- reaction Rh(EtCp)(cod)* → Rh(cod)* + (EtCp)* on Rh(211) precovered with 11.2 H per nm², 1.78 nm² cell, cod: 1,5-cyclooctadiene: RPBE//rev-vdW-DF2 (remark: the clean surface was searched harder than the layer; it binds differently on the clean surface) ΔETS relative to the clean surface (gas-phase reference for both) 0.45 eV
- elementary step SiH3CH3* → SiH2CH3* + H* on CoSi(100) (Co/Si termination, CO precoverage 3.4 nm⁻²), 1.17 nm² cell: RPBE//rev-vdW-DF2 (remark: the clean surface's value is doubtful) ΔETS relative to the clean surface (gas-phase reference for both) -0.05 eV
- fluorine-assisted abstraction CH3OH* + F* → CH3O* + HF* on Ru(0001) precovered with 11.8 F per nm², 1.02 nm² cell: RPBE//rev-vdW-DF2 (remark: only an estimate, as no saddle converged; it binds differently on the clean surface) ΔETS relative to the clean surface (gas-phase reference for both) 1.58 eV
- HCOOH* → CHOH* + O* on EtCp-precovered Ir(111) (1.2 EtCp/nm²), 1.61 nm² cell: optB88-vdW//rev-vdW-DF2 (remark: the same calculation in rev-vdW-DF2 missed its lab check on clean surfaces' barriers; the clean surface's cell may differ in width) ΔETS relative to the clean surface (gas-phase reference for both) -0.10 eV
- decomposition of SiH3Cl* to SiH2Cl* + H* over silicon-terminated CoSi2(111) with preadsorbed chlorine (9.9 atoms/nm²), 1.12 nm² cell: RPBE//rev-vdW-DF2 (remark: the layer has a lower arrangement that the search missed; the surface itself rearranges; the layer rearranges into a higher form than its reference, and a lower one may exist; may include a further rebuilding of the surface; DFT didn't follow the whole path; the clean surface's value is doubtful) ΔETS relative to the clean surface (gas-phase reference for both) 1.77 eV
- the reaction CH3CH(CH3)OH* → CH3CH(CH2)OH* + H* on Mo(110) precovered with 5.3 Br per nm², 1.12 nm² cell: r2SCAN+rVV10//rev-vdW-DF2 (remark: the same calculation in rev-vdW-DF2 missed its lab check on clean surfaces' barriers) ΔETS relative to the clean surface (gas-phase reference for both) 0.51 eV
- chlorine transfer to the surface (SiCl4* → SiCl3* + Cl*) on Si-terminated Mo3Si(110) with an initial Si adatom density of 5.9 nm⁻², 1.35 nm² cell: rev-vdW-DF2 (remark: this method missed its lab check on clean surfaces' barriers; the clean surface's value is doubtful; it binds differently on the clean surface) ΔETS relative to the clean surface (gas-phase reference for both) 0.86 eV
- reaction SiH3CH3* → CH3* + SiH3* on Ni-terminated δ-Ni2Si(100) (axes b < a < c) precovered with 2.9 PF3 per nm², 1.05 nm² cell: r2SCAN+rVV10//rev-vdW-DF2 (remark: the same calculation in rev-vdW-DF2 missed its lab check on clean surfaces' barriers; the barrier may be too high, as the path starts above the reactants' lowest state; the layer rearranges into a higher form than its reference, and a lower one may exist; the clean surface's value is doubtful) ΔETS relative to the clean surface (gas-phase reference for both) 0.65 eV
- reaction TiCpCl3* → TiCpCl2* + Cl* on Al-terminated γ-TiAl(110) precovered with 5.8 C2H5 per nm², 1.37 nm² cell: r2SCAN+rVV10//rev-vdW-DF2 (remark: the same calculation in rev-vdW-DF2 missed its lab check on clean surfaces' barriers; the surface itself rearranges; the energy of spin polarization is rev-vdW-DF2's; the layer rearranges into a higher form than its reference, and a lower one may exist; may include a further rebuilding of the surface; a lower path, on which other bonds change too, may exist; the slab's lower magnetic state isn't used; it binds differently on the clean surface; the clean surface's value is doubtful) ΔETS relative to the clean surface (gas-phase reference for both) 1.97 eV
- the reaction SiCl* → Cl* + Si* on Si-terminated tetragonal WSi2(112) precovered with 12.1 O per nm², 1.24 nm² cell: r2SCAN+rVV10//rev-vdW-DF2 (remark: the same calculation in rev-vdW-DF2 missed its lab check on clean surfaces' barriers; the barrier may be far too high, as the path may not begin at the reactant's lowest pose; the saddle has no imaginary mode on a rigid slab; the surface itself rearranges; the layer rearranges into a higher form than its reference, and a lower one may exist; may include a further rebuilding of the surface) ΔETS relative to the clean surface (gas-phase reference for both) 0.63 eV
- reaction Ni(Me-amd)2* → Ni(Me-amd)* + Me-amd* on Al/Ni-terminated NiAl(110) precovered with 2.4 Me-amd per nm², 1.64 nm² cell, Me-amd: N,N'-dimethylacetamidinate: rev-vdW-DF2 (remark: this method missed its lab check on clean surfaces' barriers; the barrier may be far too high, as the path may not begin at the reactant's lowest pose; the saddle has no imaginary mode on a rigid slab; it binds differently on the clean surface) ΔETS relative to the clean surface (gas-phase reference for both) 1.84 eV
- Si2Cl6* → 2 SiCl3* on Si-terminated tetragonal MoSi2(112) with 12.1 F/nm² preadsorbed, 1.24 nm² cell: rev-vdW-DF2 (remark: this method missed its lab check on clean surfaces' barriers; the surface itself rearranges; may include a further rebuilding of the surface; the clean surface's value is doubtful; only an estimate, as no saddle converged; it binds differently on the clean surface) ΔETS relative to the clean surface (gas-phase reference for both) 2.35 eV
- dissociation of adsorbed H2 into 2 adsorbed H on Al/Ir-terminated IrAl(110) precovered with CH3 at 8.8 per nm², 1.02 nm² cell: r2SCAN+rVV10//rev-vdW-DF2 (remark: the same calculation in rev-vdW-DF2 missed its lab check on clean surfaces' barriers; the barrier may be too low, as DFT didn't follow the whole path; the clean surface's value is doubtful; it binds differently on the clean surface) ΔETS relative to the clean surface (gas-phase reference for both) 1.23 eV
- the reaction Al(C2H5)3* → Al(C2H5)2* + C2H5* on Al/Sc-terminated Al3Sc(111) precovered with 5.2 I per nm², 1.16 nm² cell: optB88-vdW//rev-vdW-DF2 (remark: the same calculation in rev-vdW-DF2 missed its lab check on clean surfaces' barriers; the saddle has no imaginary mode on a rigid slab; it binds differently on the clean surface) ΔETS relative to the clean surface (gas-phase reference for both) 0.80 eV